We ran r2SCAN on HSE06 geometries on a complex of Zr substituting for In and the F interstitial in c-In2O3 (charge +1, spin 1/2, on the In site with 6 O at a mean 2.19 Å, about C1 symmetry, nucleus: In with 6 O at 2.11 to 2.24 Å, 4.62 Å from the atom with the most spin) (remark: a lower, rearranged state exists; the isotropic part lacks core polarization) and found that its ¹¹⁵In isotropic hyperfine constant is -40.5 MHz and its b(¹¹⁵In) (A∥ = a + 2b) is 1.78 MHz.